crystal & space group & system & functional & remark & result \\
\hline
fluorite CaF$_{2}$ & - & F-site Cl (ClF) & r²SCAN with HSE06 band edges & the carriers may be the host's own; a charge may not be stable; such peaks were too low in GaN & emission peak energy for radiative electron capture in charge state +1 5.78 eV \\
Rh(PF$_{3}$) adsorbate on Si-terminated RhSi(011) with the MnP structure (lattice axes b < a < c) & - & - & r²SCAN+rVV10//rev-vdW-DF2 & the same calculation in rev-vdW-DF2 missed its lab check & formation energy referenced to solid Rh and gas-phase HF, PH$_{3}$ and H$_{2}$ -2.84 eV \\
the gas-phase dissociative ionization e⁻ + MoCp(CO)2 → MoCp(CO)⁺ + CO + 2 e⁻ & - & - & B2GP-PLYP-D3(BJ)//ωB97X-D3(BJ) & not checked against measurements & thermodynamic threshold energy at 0 K 8.69 eV \\
hexagonal La$_{2}$O$_{3}$ & No. 164 & La-site Ge complexed with an O vacancy (GeLa–VO), in its lowest form at each charge & DD-r²SCAN & not checked against measurements & Ω$_{rel}$ for q = +3 with E$_{F}$ at the valence-band maximum 2.7 Å³; relaxation volume of the defect with charge +3, electron chemical potential at the CBM 4.2 Å³; strain derivative of the defect formation energy, dE_f/dε, for biaxial tension in the (001) plane, q = +3, E$_{F}$ at the VBM 222 meV/%; lowest slope of formation energy vs. tensile strain among defect orientations, uniaxial stress along [100], charge +3, Fermi level at the valence band maximum -26 meV/%; upper limit over orientations of the formation energy vs. tensile strain slope, uniaxial stress along [100], charge +3, Fermi energy at the valence band edge 84 meV/% \\
hydroxyl-terminated m-HfO$_{2}$(-111) with 2.3 terminal and 2.3 bridging OH groups per nm² & - & etch step *Hf + *OH + HBr(g) → *Hf-Br + H2O(g) (HBr turning OH into H2O), 1.31 nm² cell & ωB97M-V//r²SCAN+rVV10 & not checked against measurements & reactant adsorption energy before reaction (negative means binding) -0.55 eV; reaction energy from the separated reactants to the separated products -0.53 eV; energy of reaction from the isolated reactants to the adsorbed products, without desorption -1.72 eV; E$_{des}$ of the gaseous product 1.19 eV \\
a free-standing (11-20) film of 10 cation layers cut from wurtzite (P63mc) AlN & - & at +2% biaxial strain, bare & PBEsol on r²SCAN+rVV10 geometries & not checked against measurements & E$_{surf}$ (mean of both faces, relative to the equally strained crystal) 2.31 J m⁻²; energy relative to the bulk wurtzite (P63mc) phase without strain 413.3 meV per cation; energy of the equally strained crystal that it was cut from relative to the bulk wurtzite (P63mc) phase without strain 12.9 meV per cation; absolute difference in E$_{vac}$ between the top and bottom surfaces 0.00 eV \\
diamond cubic Si & Fd-3m & Ir on Si's site, charge 0, spin 1/2, about C3v symmetry, nucleus: Si with 4 Si at 2.35 to 2.36 Å, 7.62 Å from the atom with the most spin, mean of 3 alike & HSE06 & - & Voronoi atomic spin population ρ 0.008 electrons; atomic s spin population ρ$_{s}$ (PAW sphere) 0.001 electrons; PAW-sphere p spin population of the atom 0.003 electrons \\
unsupported 3-cation-layer Hf$_{0.5}$Zr$_{0.5}$O$_{2}$ (-111) slab cleaved from the monoclinic P21/c phase & - & Hf and Zr in alternate planes, in-plane lattice relaxed, with areas as cut, bare & LDA on r²SCAN+rVV10 geometries & not checked against measurements & E$_{surf}$ (mean of both faces) 1.24 J m⁻²; excess energy over the monoclinic bulk crystal (space group P21/c) 568.3 meV per cation; absolute difference in E$_{vac}$ between the top and bottom surfaces 0.00 eV \\
low-density a-InGaZnO$_{4}$ model with ρ = 5.53 g·cm⁻³ & - & O atom (of those within 4 Å) whose 1s level changes most at an O vacancy (charge +2) & r²SCAN with half a core hole & such values missed their lab check; a learned potential made the glass; some sites include a lasting rearrangement of the glass & O K-edge XAS onset energy averaged over 16 sites (at a cross section of 0.25 Mb, broadened by 1 eV, aligned to the experimental ZnO peak) 531.68 eV; O K-edge onset (σ = 0.25 Mb, 1 eV broadening, calibrated to expt. ZnO peak, min. of 16 sites) 530.53 eV; onset energy E$_{onset}$ of the O K absorption edge at 0.25 Mb (largest of 16 site values, 1 eV broadening, calibrated against the measured ZnO peak) 533.21 eV; spread (1 s.d.) of the X-ray absorption onset at the oxygen K edge among 16 sites 0.80 eV; O K-edge XAS centroid (528–548 eV, 1 eV broadening, calibrated to the measured ZnO peak, averaged over 16 sites) 538.64 eV; lowest of 16 site-resolved oxygen K-edge absorption centroids (taken from 528 to 548 eV, spectra broadened by 1 eV and calibrated to the experimental ZnO peak) 538.15 eV \\
a Si dangling bond (backed by three N) near the interface of Si3N4 on the polar faces of Al0.25Ga0.75N & - & 1.0 Å into the amorphous Si3N4 from interface 2, the N face, (000-1), of Al0.25Ga0.75N against Si3N4, total charge 0, reaction: among the atoms of Si• + HCl, a step that breaks N-Si and Si-H and forms N-H and Si-Cl & r²SCAN & one path at one site in one model; a more direct path may be much lower; not checked against measurements & forward activation energy 1.17 eV \\
a-Ga-Zn-O (cation ratio Ga:Zn = 1:2) & - & Zn atom (bonded to 4 O; 3.34 Å from the defect) at interstitial H (charge -1; as a hydroxyl; nearest metals Ga at 2.3 Å, Zn at 2.4 Å, Ga at 2.7 Å, Ga at 2.8 Å and Zn at 2.9 Å) & LAK on r²SCAN geometries & such values missed their lab check; a learned potential made the glass; metals trap two of the electrons, and in HSE06 such forms are almost never as stable as charge +1 & ⁶⁷Zn NMR quadrupolar coupling parameter C_Q -35.2 MHz \\
HfO$_{2}$:Ti (Pca2₁, Ti on 9.38% of cation sites) & - & stress-free, one quasi-random Hf29Ti3O64 cell, single domain, axis 1 the long one and 3 along the polarization as counted from fluorite & HSE06 & not checked against measurements & e33 -1.80 C m⁻²; e31 -3.28 C m⁻²; e32 -1.96 C m⁻²; e15 -0.64 C m⁻²; e24 0.49 C m⁻² \\
4H-SiC (P63mc) with Sn on 1.56% of the C sites (7.6×10²⁰ cm⁻³) & - & periodic array of neutral dopants, site beside 4 Si (hexagonal), at the undoped r2SCAN lattice, site symmetry 3m, no spin-orbit coupling & HSE06 on r²SCAN geometries & not checked against measurements; another form is close in energy, and other methods may prefer it & calculated mean energy of the second-lowest Sn p level in the gap (above the valence band edge) 1.07 eV; calculated bottom of the second-lowest Sn p level in the gap (above the valence band edge) 1.02 eV; calculated top of the second-lowest Sn p level in the gap (above the valence band edge) 1.14 eV; filling of the second-lowest Sn p level in the gap 100 %; share on Sn of the second-lowest Sn p level in the gap 32 % \\
molybdenum silicide Mo$_{5}$Si$_{3}$ & No. 140 & C interstitial (C$_{\mathrm{i}}$) & r²SCAN & - & ΔV$_{rel}$, 192-site supercell 6.7 Å³; separation between the defect atom and its nearest Si neighbour 1.88 Å; net atomic charge of the C defect atom from Bader analysis -2.32 e \\
amorphous indium gallium zinc oxide with an atomic ratio of In:Ga:Zn = 2:3:1 & - & O atom (neighbours Ga at 1.88 Å (which has 5 O), Zn at 1.90 Å (4 O), In at 2.27 Å (5 O), Zn at 2.28 Å (5 O)), defect-free, quenched sample 1 & r²SCAN & not checked against measurements; a learned potential made the glass & ΔE$_{B}$(O 1s, initial state) with respect to the pristine-film O average 0.04 eV \\
SiO$_{2}$ on Si$_{0.75}$Ge$_{0.25}$(001) biaxially strained to the Si lattice constant & - & Si atom (bonded to 3 O at 1.63 to 1.64 Å and 1 Si at 2.27 Å; 1.1 Å from the defect's centre; 0.3 Å into the Si0.75Ge0.25 from the interface) at a regular Si-Si bond (charge 0; 1.4 Å into the Si0.75Ge0.25 from the interface) in a stack & r²SCAN ΔSCF on HSE06 geometries & atoms' shifts narrowly missed their lab check; one small model of the interface; the alloy is an ordered stand-in; atoms move off their sites; the frozen core made Si's shifts 12% too large in test molecules & XPS binding-energy shift of Si 2p from the same atom's defect-free value 1.15 eV \\
bilayer of H-MoSTe (S-Mo-Te from the bottom) on WSe2 in AbA AcA stacking & - & sites lettered from the bottom, anions in capitals, strained to a common lattice & HSE06-D3(BJ) on r²SCAN+rVV10 geometries & not checked against measurements; sensitive to the layer spacing, which this method didn't relax & relative stacking energy (AbA BaB set to zero) 130.40 meV per unit cell \\
wurtzite Al$_{0.83}$Sc$_{0.17}$N alloyed with La at 16.7% of the cation sites & - & stress-free, one quasi-random Al32Sc8La8N48 cell, single domain & PBEsol & the same calculation in r2SCAN+rVV10 missed its lab check & piezo coefficient d33 18.1 pm/V; piezo coefficient d31 -7.4 pm/V; piezo coefficient d15 -9.6 pm/V; piezoelectric strain coefficient d33,f of a laterally clamped film, along c 10.37 pm/V \\
germanium dangling bond with two Ge neighbors and one O neighbor, near the interface between Ge(001) and GeO$_{2}$ & - & 0.9 Å into the Ge from interface 1, total charge +1, reaction: Ge-H + H on an anion → bare Ge + H2 & HSE06 + transition-state theory with a kT/h prefactor & one path at one site in one model; the reactants have a lower arrangement; not checked against measurements & common logarithm of the forward rate coefficient in s⁻¹, with zero-point correction, at 125 °C 3.3; common logarithm of the forward rate coefficient in s⁻¹, with zero-point correction, at 400 °C 7.4 \\
transfer of hfac from adsorbed Rh(hfac)(CO) to the Rh(211) surface to leave adsorbed Rh(CO) & - & hfac: hexafluoroacetylacetonate & RPBE//rev-vdW-DF2 & - & activation barrier relative to the adsorbed reactant 1.09 eV \\
solid Al(iPr-amd)3 & - & molecular crystal, space group R3, 1 formula unit per primitive cell, hypothetical packing copied from the In analogue, an ordered model of a disordered crystal & r²SCAN+rVV10//rev-vdW-DF2 & the same calculation in rev-vdW-DF2 missed its lab check on differences between like compounds; melting and decomposition are ignored & base-10 logarithm of the vapor pressure in Pa at 25 °C -7.5; base-10 logarithm of the vapor pressure in Pa at 125 °C -0.9; base-10 logarithm of the vapor pressure in Pa at 175 °C 1.2; base-10 logarithm of the vapor pressure in Pa at 225 °C 2.9; equilibrium sublimation temperature at p = 1 Torr 473 K \\
Mo(PF$_{2}$)$_{2}$(PF$_{3}$)* dissociation into Mo(PF$_{2}$)(PF$_{3}$)* and PF$_{2}$* on Mo(110) & - & - & harmonic transition-state theory on optB88-vdW//rev-vdW-DF2 & the same calculation in rev-vdW-DF2 missed its lab check on barriers; a ligand is bound by another atom than usual; further bonds break past the saddle & base-10 logarithm of the forward reaction rate constant in s⁻¹ at 200 °C 6.1; base-10 logarithm of the forward reaction rate constant in s⁻¹ at 300 °C 7.3; base-10 logarithm of the forward reaction rate constant in s⁻¹ at 400 °C 8.1 \\
amorphous Al2O3 with 7.2 OH per nm² & - & reaction C3H7Cl2Si* + H2 → C3H8Cl2Si + H* at a full inhibitor layer of trichloro(propyl)silane (bound by Si(nPr)Cl3 + H* → SiC3H7Cl2* + HCl; 2.7 per nm²), 1.11 nm² cell, gas at 10 Pa & transition-state theory on optB88-vdW//r²SCAN+rVV10 & r2SCAN+rVV10 missed its lab check on layers' densities and losses; a higher saddle may lie on the way; one patch of a glass that a learned potential made; other bonds change too; the loss may only thin the layer; the slab has a lower form & log10 of the net rate per site in s⁻¹ at 150 °C, for this reaction in the absence of competing ones -22.6; log10 of the net rate per site in s⁻¹ at 250 °C, for this reaction in the absence of competing ones -17.8; log10 of the net rate per site in s⁻¹ at 350 °C, for this reaction in the absence of competing ones -14.6; log10 of the net rate per site in s⁻¹ at 450 °C, for this reaction in the absence of competing ones -12.2 \\
amorphous indium gallium zinc oxide with an atomic ratio of In:Ga:Zn = 1:1:4 & - & Zn atom (with a share of the trapped electrons; neighbours O at 1.99, 1.99 and 2.17 Å; nearest metal Ga at 2.51 Å; 1.54 Å from the defect) at an O vacancy (charge 0; the missing O was bonded to 1 Ga and 2 Zn; nearest metals Zn at 1.5 Å, Ga at 1.6 Å, Zn at 1.8 Å, Zn at 3.4 Å and In at 3.6 Å) & r²SCAN ΔSCF & not checked against measurements; a learned potential made the glass & ΔE$_{B}$(Zn 2p) with respect to the pristine-film Zn average 0.17 eV \\